P-doped silica glass (PSG, atomic P/Si = 1/8, Si₃₂P₄O₇₄ supercell), reaction P=O + NH3 → P(NH2)-OH of one molecule with one P=O bond, at one 1.45 Å bond picked as typical, with the attacked P bonded to 4 O, and the double bond's O to 1 P, at the transition state by r2SCAN+rVV10 (remark: the glass is a bond-switching model) => Bader charge of the attacked P 3.70 e, Bader charge of the double bond's O -1.40 e, Bader charge of the molecule's N -1.41 e, Bader charge of the transferred H 0.57 e